We ran DFT (LDA) on B12PbSi [P4/mmm] (remark: doubtful) and found that its hole effective mass (harmonic mean over directions) is 0.390 mₑ.
We ran DFT-r2SCAN on Li3RuC4 [Immm] and found that its heat of formation is 0.07 eV atom⁻¹.
When Hf2ZrSiO8 [I-4m2] (+1.5% biaxial strain parallel to (001), zero out-of-plane strain) is calculated with DFT-PBEsol, the elastic strain energy is 6.992 meV atom⁻¹ and the average in-plane stress (tensile positive) is 6.299 GPa.
We ran PET-OMat-S (machine-learned potential) on CaCd2P2 [P-3m1] (+1% biaxial strain parallel to (0001)) and found that its elastic strain energy is 1.803 meV atom⁻¹ and its average in-plane stress (tensile positive) is 1.254 GPa.